Computed values

r²SCAN+rVV10 gives wurtzite AlN with Si on 6.25% of the cation sites and compensating vacancies on 2.08% of the cation sites (stress-free, one quasi-random Al44Si3N48 cell, uniform polarization reversal through the layered hexagonal structure) (remark: this method missed its lab check; real films switch at far lower fields) a forward intrinsic coercive field (maximum-slope estimate from the switching path) of 31.2 MV/cm and an intrinsic coercive field for backward switching, from the steepest slope of the energy path of 31.3 MV/cm.
r2SCAN gives an O atom (bonded to 3 In and 2 Zn; 2.49 Å from the defect) at interstitial H (charge +1; as a hydroxyl; nearest metals Zn at 2.2 Å, Zn at 2.5 Å, In at 2.6 Å, In at 2.7 Å and Ga at 2.9 Å) in In-Ga-Zn oxide (amorphous, 5:1:6 metal atomic ratio) (remark: not checked against measurements; a learned potential made the glass; without the cell's charged background, about 0.2 eV higher per unit of positive charge; with the core hole its sign may differ) a ΔEB(O 1s, initial state) with respect to the pristine-film O average of 0.04 eV and an initial-state contribution to the O 1s binding energy shift, referenced to the same atom with no defect present of 0.10 eV.
r²SCAN ΔSCF on r²SCAN+rVV10 geometries gives a surface Cu atom (bonded to 8 Cu, and to 2 C of the adsorbate; 0.1 Å above the adsorbate-free surface's top heavy atom; one of 2 alike) beside intact adsorbed pyridine on clean Cu(100) (adsorbed at an areal density of 0.99/nm²) (remark: its lab check passed, but had no case like this) a binding energy of the Cu 2p3/2 photoemission line (zero at the Fermi level, calibrated using one measured line) of 932.85 eV, a Cu 2p3/2 BE shift from the substrate signal of 0.05 eV, an initial-state contribution to the Cu 2p3/2 core-level shift relative to the substrate peak of -0.06 eV and a ΔBE_final(Cu 2p3/2) vs. substrate peak of 0.11 eV.
HSE06 at r²SCAN's lattice gives interstitial H next to interstitial H in Si2N2O (Cmc21) (charge 0, Cs symmetry, local vibrational mode: the only one, mainly a stretch of H-H) a mode frequency (harmonic) of 4494 1/cm.